First-principles data

Cu2CdGeTe4 (C2), As substituting for Te (site 1 of 2), under +0.75% of biaxial strain in the (110) plane, 1 in 20 by PET-MAD-S 1.6 (machine-learned potential) => energy of substitution 0.75 eV
hafnium(IV) selenide (HfSe2) (P-3m1), bromine incorporated on the selenium sublattice (BrSe), -3% biaxial strain in the (0001) plane, 1/18 doping by PET-MAD-S 1.6+D3(BJ) (machine-learned potential) => energy of substitution -0.55 eV
TiAu2 (I4/mmm), niobium incorporated on the titanium sublattice (NbTi), on 1 of 9 sublattice sites by MACE-MPA-0 (machine-learned potential) => energy of substitution 1.18 eV
TiCu6Ga (P4/mmm), Hg substituting for Ga, 1 in 4 by SevenNet-0 (machine-learned potential) => energy of substitution 1.14 eV
Ta3Ga2 (P4/mbm), aluminum incorporated on the gallium sublattice (AlGa), on 1 of 12 sublattice sites by PBE => energy of substitution 0.08 eV
ordered BiTe0.5Se0.5 (P3m1), chlorine incorporated on the tellurium sublattice (ClTe) (site 3 of 3), on 1 of 9 sublattice sites by LDA (remark: doubtful: it includes the strain energy of another functional's geometry) => energy of substitution -0.52 eV
TaMoO4 (P-6m2), antimony incorporated on the molybdenum sublattice (SbMo), on 1 of 4 sublattice sites by r²SCAN+rVV10 (remark: doubtful: it includes the strain energy of another functional's geometry) => energy of substitution 5.86 eV
Hf2InC MAX phase (P63/mmc), O substituting for C, 1 in 8 by SevenNet-l3i5 (machine-learned potential) => energy of substitution -2.05 eV
ScAl5N6 (R3), zinc incorporated on the scandium sublattice (ZnSc), on 1 of 4 sublattice sites by PET-OMat-S (machine-learned potential) => energy of substitution 3.70 eV
dinickel boride (Ni2B) (I4/mcm), nitrogen incorporated on the boron sublattice (NB), on 1 of 8 sublattice sites by r2SCAN (remark: doubtful) => energy of substitution 3.01 eV
Cd3Zn3S4Se2 (P3m1), phosphorus incorporated on the sulfur sublattice (PS) (site 1 of 4), on 1 of 12 sublattice sites by r2SCAN (remark: doubtful: it includes the strain energy of another functional's geometry) => energy of substitution 2.59 eV
SnSi2Ge3 (P3m1), indium incorporated on the silicon sublattice (InSi) (site 2 of 2), on 1 of 8 sublattice sites by PBE => energy of substitution 0.34 eV
NbWS3Te (P3m1), arsenic incorporated on the sulfur sublattice (AsS) (site 2 of 3), on 1 of 12 sublattice sites by PBE+D3(BJ) => energy of substitution 1.93 eV
ordered MgS0.25Se0.75 (Pm), antimony incorporated on the sulfur sublattice (SbS), on 1 of 4 sublattice sites by SevenNet-l3i5 (machine-learned potential) => energy of substitution 2.65 eV
Ge9Si5 (Cm), In substituting for Si (site 2 of 5), 1 in 15 by PET-OMAD-S (machine-learned potential) => energy of substitution 0.62 eV
ordered WSe0.25Te1.75 (Pm), iron incorporated on the tungsten sublattice (FeW) (site 1 of 4), on 1 of 8 sublattice sites by PET-OMat-S (machine-learned potential) (remark: doubtful: it includes the strain energy of another functional's geometry) => energy of substitution 1.02 eV
YSc2In2N5 (R3m), zirconium incorporated on the yttrium sublattice (ZrY), on 1 of 4 sublattice sites by r²SCAN+D3(BJ) => energy of substitution 0.16 eV
SnGeSi (P3m1), aluminum incorporated on the tin sublattice (AlSn) (next to 4 Ge), on 1 of 8 sublattice sites by LDA (remark: doubtful: it includes the strain energy of another functional's geometry) => energy of substitution -0.14 eV
ordered Ge0.4Si0.6 (Imm2), gallium incorporated on the germanium sublattice (GaGe) (site 2 of 4), on 1 of 12 sublattice sites by PET-OMat-S (machine-learned potential) => energy of substitution 0.30 eV
In5Al2P6As (Imm2), zinc incorporated on the aluminum sublattice (ZnAl) (next to 4 P), on 1 of 4 sublattice sites by SevenNet-l3i5 (machine-learned potential) => energy of substitution 0.84 eV
TaNbVN3 (P3m1), sodium incorporated on the tantalum sublattice (Na_Ta), on 1 of 4 sublattice sites by LDA => energy of substitution 4.24 eV
Ti8C5 (R-3m), B substituting for C (site 2 of 3), 1 in 10 by PBEsol => energy of substitution 1.26 eV
CoAg3Al6 (P3m1), lead incorporated on the aluminum sublattice (PbAl) (next to 1 Co), on 1 of 18 sublattice sites by PET-OMat-S (machine-learned potential) => energy of substitution 1.25 eV
ordered Hf0.5Zr0.5Se2 (P-3m1), bismuth incorporated on the selenium sublattice (BiSe) (site 1 of 4), on 1 of 24 sublattice sites by MACE-MPA-0 (machine-learned potential) (remark: doubtful: it includes the strain energy of another functional's geometry) => energy of substitution 2.10 eV